Simulation summary

1. Hg3SnS4 (P-43m), +2% (001) biaxial strain: hybrid DFT (HSE06) calculated electronic band gap 0.94 eV
2. SnTi3 (Pm-3m), sheared by +3.38% between the [110] and [001] axes: PBEsol+DMFT calculated electronic band gap 0.00 eV
3. tetragonal OsCoSr2O6: DFT (r2SCAN) cell volume per atom 12.1 Å³ per atom
4. elemental bromine (C2/m): HSE06+D3(BJ) (remark: doubtful) mh* (harmonic average over directions) 0.746 m0
5. SrMg2Pt (Cmcm): hybrid DFT (HSE06) enthalpy of formation -0.66 eV atom⁻¹
6. NiV3 (Pm-3n): DFT (r2SCAN) electronic DOS in a window of about ±0.2 eV centered on the Fermi energy 1.373 states/eV per atom
7. nickeline (NiAs) (P63/mmc), +2.25% biaxial strain in the (0001) plane, other dimensions held: DFT (LDA) (remark: without LO-TO splitting) highest-frequency Γ mode without LO–TO splitting 290 cm^-1
8. Al2Mn3PdZr2 (P3m1), FM ordering: DFT-PBEsol enthalpy of formation -0.19 eV atom⁻¹